Calculated properties

## wurtzite GaN (P63mc), Ca on Ga's site next to Fe on Ga's site, charge +1, spin 5/2, about Cs symmetry, nucleus: Ga with 4 N at 1.94 to 1.97 Å, 3.17 Å from the atom with the most spin, mean of 2 alike
DD-PBE0 on HSE06 geometries results
remark: the ground state is unsure; the isotropic part lacks core polarization
Fermi contact term for ⁶⁹Ga: 8.50 MHz
b(⁶⁹Ga) (axial hf term, A∥ = a + 2b): 0.97 MHz